Computed values

When a (11-20) slab of HfZr2NbN4 [R3m] (d_slab = 4.8 Å) is calculated with HSE03, the computed electronic band gap is 0.00 eV.

We ran DFT-PBEsol on a (001) slab of ordered Cd0.5Hg0.5Te [Pnma] (d_slab = 6.0 Å) and found that its avg. NN distance rNN is 2.776 Å, its z_max − z_min of the slab's atomic positions is 4.003 Å and its shortest interatomic distance is 2.767 Å.

When Ga substituting for Ta in TaS2 [R-3m] (1 in 8) is calculated with DFT (LDA), the electronic density of states near the Fermi level (within about 0.4 eV) is 0.426 states/eV per atom.

When a neutral Na vacancy in Na2Ga2GeSe6 [Fdd2] (44-atom supercell) is calculated with hybrid DFT (HSE06), the computed widest band gap in the vicinity of the Fermi level is 1.471 eV, the computed energy gap between occupied and unoccupied states is 1.220 eV, the total magnetic moment per cell is 1 μB and the maximum local spin moment is 0.379 μB.

We ran HSE06+D3(BJ) on Ta3S2 [I4/mmm] and found that its electronic density of states near the Fermi level (within about 0.4 eV) is 0.388 states/eV per atom.

We ran r2SCAN+D3(BJ)+SOC on perovskite SrHfS3 [Pnma] and found that its atomic volume is 22.9 Å3/atom.

When neutral antisite Ti on the Ru sublattice (next to 6 Ru, 4 Sc and 4 Ti) in ScTi2Ru3 [P4/mmm] (54-site supercell, all Δμ = 0 relative to the elemental phases) is calculated with r2SCAN+SOC (remark: doubtful: it includes the strain energy of another functional's geometry), the formation enthalpy is 2.17 eV.

When a (100) slab of Fe3Ni2 [Pmna] (d_slab = 8.0 Å) is calculated with hybrid DFT (HSE06) (remark: doubtful: it includes the strain energy of another functional's geometry), the γ_surf is 2.03 J/m².